DFT results

r2SCAN+rVV10 gives α-MoO3(010) (initially bare) at a coverage of 5.4 HCl/nm² (1.29 nm² surface cell) (remark: a rebuilt layer, which a real surface needn't reach; from a provisional projection; the slab may be too thin) a ⟨ICOHP⟩ of intact Mo–O back bonds, before modification, surface Mo sites taking up 1 added Cl of -5.62 eV and a mean ICOHP of remaining molybdenum–oxygen back bonds after the modification at surface Mo attached to 1 added Cl of -6.43 eV.
r2SCAN+rVV10 predicts that initially bare tetragonal SrTiO3(001), TiO2-ended, after replacing 5.0 O per nm² by 2 Br each (1.21 nm² cell) (remark: a rebuilt layer, which a real surface needn't reach; from a provisional projection) has a ⟨ICOHP⟩ of intact Ti–O back bonds, before modification, surface Ti sites taking up 1 added Br of -4.74 eV and a mean ICOHP of remaining titanium–oxygen back bonds after the modification at surface Ti attached to 1 added Br of -4.61 eV.
r2SCAN+rVV10 gives OH-terminated amorphous SiO2 (restructured, HCl uptake of 0.7 molecules nm⁻²) (1.45 nm² surface cell) (remark: a rebuilt layer, which a real surface needn't reach; from a provisional projection; one patch of a glass that a learned potential made) a ⟨ICOHP⟩ of intact Si–O back bonds, before modification, surface Si sites taking up 1 added Cl of -8.39 eV and a mean ICOHP of remaining silicon–oxygen back bonds after the modification at surface Si attached to 1 added Cl of -8.53 eV.
r2SCAN+rVV10 gives initially bare α-Al2O3(1-102), after replacing 4.1 O per nm² by S (1.22 nm² cell) (remark: from a provisional projection) a ⟨ICOHP⟩ of intact Al–O back bonds, before modification, surface Al sites taking up 1 added S of -4.73 eV and a mean ICOHP of remaining aluminum–oxygen back bonds after the modification at surface Al attached to 1 added S of -4.50 eV.